| formula | space group | case | theory | remark | result |
|---|---|---|---|---|---|
| α-quartz SiO2(10-10) with 7.6 vicinal silanols per nm² | - | band of the O-H stretch of weakly hydrogen-bonded OH bonded to Si (3 modes per cell) at the reacting site before the step O-H* + HfCl4 → O-HfCl3* + HCl, A_cell = 1.3 nm² | rev-vdW-DF2 | such values missed their lab check in r2SCAN+rVV10 | harmonic vibrational frequency (intensity-weighted average) 3468 cm⁻¹ |
| hexagonal tantalum nitride | No. 187 | Pt-for-Ta substitution | r²SCAN | - | Bader charge on Pt -0.21 e; local magnetic moment on Pt 0 μB; relaxation volume 2.0 Å^3; shortest Pt-N interatomic distance 2.24 Å; shortest Pt-Ta interatomic distance 2.63 Å |
| polar o-ZrO2 co-doped on the cation sublattice with Sr (6.25%) and W (6.25%) | - | fully relaxed, one Zr28Sr2W2O64 SQS, lowest unconstrained polarization switching pathway found for 32 f.u. | GGA-PBEsol | not checked against measurements; its saddle is one of uniform reversal | ferroelectric switching barrier 9.1 meV per formula unit |
| silicon | - | complex of Ge on a lattice site and S on a lattice site, charge +1, spin 1/2, about C3v symmetry, nucleus: Si with 4 Si at 2.35 to 2.36 Å, 3.87 Å from the atom with the most spin, mean of 6 alike | DD-PBE0 on HSE06 geometries | the isotropic part lacks core polarization | ²⁹Si isotropic hyperfine coupling constant -5.49 MHz; b(²⁹Si) (A∥ = a + 2b) -0.53 MHz |
| amorphous In-Ga oxide (In:Ga = 1:1) | - | O atom (bonded to 3 In and 1 Ga; 3.11 Å from the defect) at an O vacancy with one H 2.1 Å away (charge -1; as H on metal; the missing O was bonded to 1 In and 2 Ga; the metals nearest to the vacant site are Ga at 1.4 Å, In at 1.7 Å, Ga at 2.5 Å, Ga at 3.4 Å and Ga at 3.4 Å) | r²SCAN | not checked against measurements; a learned potential made the glass; the structure isn't a minimum in HSE06; metals trap two of the electrons, and in HSE06 such forms are almost never as stable as charge +1; without the cell's charged background, about 0.2 eV higher per unit of positive charge; with the core hole its sign may differ | ΔEB(O 1s, initial state) with respect to the pristine-film O average 0.64 eV; change in the atom's initial-state O 1s binding energy on introducing the defect -0.18 eV |
| beta-gallium oxide | - | complex of a N-for-O substitution and a Ga self-interstitial, charge +1, spin 1/2, on the O site with 3 Ga at a mean 1.87 Å, about Cs symmetry, nucleus: Ga with 4 O at 1.85 to 2.14 Å and 1 Ga at 2.52 Å, part of the defect, 2.52 Å from the atom with the most spin | HSE | this charge is never the stable one | ⁶⁹Ga quadrupole coupling constant -28.5 MHz; electric field gradient asymmetry parameter 0.77; net spin within the atom's Voronoi cell 0.210 electrons; site-projected net spin of s character (PAW sphere) 0.060 electrons; spin-up minus spin-down p occupation in the atom's PAW sphere 0.066 electrons; d-projected spin magnetization within the atom's PAW sphere 0.030 electrons |
| thermal ALD of Mo3Si on Si-terminated Mo3Si(110) from MoOCl4, then SiH2Cl2 | - | doses: 10 Pa for 2 s then 100 Pa for 10 s, with 5 s purges | a mean-field microkinetic model on rev-vdW-DF2 (worse than guessing on published processes) | this model missed its lab check; some by-products' volatility is assumed; saturation is unsure, as dense layers rebuild the surface; no growth of Mo3Si, with solid SiO2 favoured; that may be false, as this functional puts deposition too far uphill | net Si GPC at 100 °C 0.00 atoms/nm² |
| amorphous Ga-Zn-O with Ga:Zn = 1:1 | - | O atom (bonded to 2 Ga and 1 Zn; 2.46 Å from the defect) at interstitial H (charge +1; as a hydroxyl; nearest metals Zn at 2.4 Å, Zn at 2.4 Å, Zn at 2.4 Å, Zn at 2.7 Å and Ga at 2.7 Å) | r²SCAN | such values missed their lab check; a learned potential made the glass | C_Q(¹⁷O) 5.07 MHz; quadrupolar asymmetry parameter ηQ 0.43 |
| amorphous In-Ga-O with In:Ga = 1:5 | - | O atom (bonded to 1 In and 2 Ga; 3.07 Å from the defect) at an O vacancy holding one H (charge -1; as H on metal; the missing O was bonded to 1 In and 2 Ga; nearest metals In at 1.9 Å, Ga at 2.0 Å, Ga at 2.8 Å, Ga at 3.5 Å and Ga at 3.6 Å) | r²SCAN | such values missed their lab check; a learned potential made the glass; it may ionize in a larger cell; metals trap two of the electrons, and in HSE06 such forms are almost never as stable as charge +1 | C_Q(¹⁷O) 4.91 MHz; quadrupolar asymmetry parameter ηQ 0.45 |
| tetragonal hafnium silicate | No. 141 | complex of an Al-for-Si substitution and the O vacancy, charge 0, spin 1/2, about Cs symmetry, nucleus: O with 1 Si at 1.65 Å and 2 Hf at 2.15 to 2.24 Å, 3.85 Å from the atom with the most spin | HSE | the sign means little, as η is near 1 | electric quadrupole interaction constant eQV_zz/h of O-17 3.52 MHz; electric field gradient asymmetry parameter 0.97 |
| diamond(100)(2×1) with a single H on every dimer atom | - | etch step (*C)2(*CH)CH + NF2(g) → (*C)2(*CH)C• + NHF2(g) (NF2• taking H), 1.01 nm² slab model | r²SCAN+rVV10 | this method missed its lab check on barriers; semilocal DFT tends to lower or remove radicals' barriers; the product is barely a minimum | backward activation energy Ea,b (adsorbed products as reference) 0.00 eV |
| 4H-silicon carbide | - | complex of an As-for-Si substitution and a Mg-for-Si substitution, ground-state configuration in each charge state | HSE | its two charges lie on unlike sites or axes; not checked against measurements | (+1/0) charge transition level above the VBM at -1.5% hydrostatic volume change 0.415 eV; (+1/0) charge transition level above the VBM at +1.5% hydrostatic volume change 0.416 eV; (+1/0) charge transition level above the VBM at -2% biaxial strain in the (001) plane 0.415 eV; (+1/0) charge transition level above the VBM at +2% biaxial strain in the (001) plane 0.261 eV; CTL (+1/0) from the valence band edge at -1% strain, [100] uniaxial loading, most favourable orientation 0.339 eV; CTL (+1/0) from the valence band edge at +1% strain, [100] uniaxial loading, most favourable orientation 0.342 eV |
| gas-phase ion-pair formation e⁻ + NbCl5(NHMe2) → NbCl5⁻ + HNMe2⁺ + e⁻ | - | - | r²SCAN-D4//ωB97X-D3(BJ) | not checked against measurements | minimum energy thermochemically required for the reaction at 0 K 6.12 eV |
| tetragonal tantalum | No. 136 | Ag diffusing interstitially | r²SCAN | this method missed its lab check; a lower path may be missing | E_saddle,max − E_sub 4.74 eV |
| Al(C2H5)Cl adsorbate on Al/Cu-terminated η2-CuAl(001) slab (axes b < c < a) | - | - | rev-vdW-DF2 | - | adsorbate net charge from Bader charge analysis -0.06 e; work function shift on adsorption at 1 adsorbate per 1.23 nm² 0.17 eV; highest harmonic wavenumber of the adsorbate 2976 cm⁻¹ |
| α-calcium fluoride | - | Pt at an interstitial site | HSE | a lower state may be missing; this method missed its lab check on levels | zero-phonon line energy E_ZPL for capture of a hole by the defect with charge 0 4.76 eV; lattice relaxation energy for hole capture by the 0 charge state 2.16 eV; luminescence band maximum for radiative capture of a hole by the defect with charge 0 2.60 eV; photoluminescence linewidth at 300 K for recombination of a valence-band hole with the defect in charge state 0 0.83 eV |
| β-Si3N4(0001) with 6.0 Si-H and 6.0 NH per nm² | - | etch step (*N)2(*NH)SiH + H2O(g) → (*N)2(*NH)Si(OH) + H2(g) (H2O replacing H), 1.50 nm² slab model | transition-state theory on HSE06-D3(BJ)//r²SCAN+rVV10 | r2SCAN+rVV10 missed its lab check on barriers | log base 10 of the number of barrier crossings per second per open site from the gas at 25 °C and 1 Torr -20.9; log base 10 of the number of barrier crossings per second per open site from the gas at 250 °C and 1 Torr -11.4; log base 10 of the number of barrier crossings per second per open site from the gas at 600 °C and 1 Torr -6.2; log10 of the rate constant in s⁻¹ for reaction from the adsorbed state at 25 °C -16.3; log10 of the rate constant in s⁻¹ for reaction from the adsorbed state at 250 °C -4.5; log10 of the rate constant in s⁻¹ for reaction from the adsorbed state at 600 °C 1.7 |
| rhombohedral bismuth selenide | - | Te-for-Se substitution, Wyckoff 6c, CN = 3 (Bi), d_avg = 2.85 Å, μi = μi(elemental phase) | HSE | not checked against measurements | ΔHf (EF = E_VBM + Eg/2) 0.26 eV; lowest-formation-energy charge state at midgap 0.00 e; formation energy at the VBM for charge state 0 0.26 eV |
| reaction Ni(CH2CHCH2)(Cp)* → Ni(CH2CHCH)(Cp)* + H* on Ni-terminated δ-Ni2Si(100) (axes b < a < c) precovered with 22.9 Ni per nm² | - | lateral cell area: 1.05 nm² | RPBE//rev-vdW-DF2 | the barrier may be too high, as the path starts above the reactants' lowest state; the program warned about an electronic state | ETS − E(gas-phase reactant) -1.09 eV |
| clean m-ZrO2(001) | - | etch step CCl4(g) → CCl3 (near the surface, with no covalent bond to it) + Cl (on 2 Zr), where the CCl3 is held as a cation (CCl4 breaking its C-Cl bond), A = 1.07 nm² per surface cell | r²SCAN+rVV10 | the saddle may be that of another motion; the surface is metastable, as it has a lower form | TS Bader partial charge on the reacting Zr atom 2.63 e; TS Bader partial charge on the reacting O atom -1.25 e; TS Bader partial charge on the reacting C atom 0.48 e; TS Bader partial charge on the reacting Cl atom -0.66 e |
| GaF3(01-12) at its fivefold site | - | reaction GaBr3* → Ga vacancy + GaBr3(g) at a top Ga atom (originally bonded to 5 F), 2.01 nm² cell | rev-vdW-DF2//r²SCAN+rVV10 | not checked against measurements; a state may be metastable | etch product desorption energy 1.79 eV |
| bare In0.5Ga0.5As(110) | - | etch step *Ga + *AsH2 + HF(g) → *Ga-F + AsH3(g) (HF turning AsH2 into AsH3, with its F going to Ga; once the site has reacted with 2 HF), 1.46 nm² cell | rev-vdW-DF2//r²SCAN+rVV10 | not checked against measurements; a better way to the gas may need less; the alloy is an ordered stand-in | E_des of the gaseous product 0.66 eV |
| orthorhombic titanium disilicide | No. 63 | Zr-for-Ti substitution, rich limits from the elemental reference phases or the onset of spontaneous vacancy formation, neglecting secondary compound phases | PBEsol on r²SCAN geometries | not checked against measurements | solution energy of Zr under Ti-rich conditions, relative to bulk Zr 0.06 eV; solution energy of Zr under Si-rich conditions, relative to bulk Zr -1.96 eV |
| amorphous HfOF2 | - | reaction Hf* + 4 F* + 2 H2(g) → Hf vacancy + HfH2F2(g) + 2 HF(g) at a top Hf atom (originally bonded to 6 F), A = 1.39 nm² per surface cell | HSE06-D3(BJ)//r²SCAN+rVV10 | r2SCAN+rVV10 missed its lab check on which materials etch; one site of one small amorphous model | overall energy of reaction per atom etched 6.65 eV |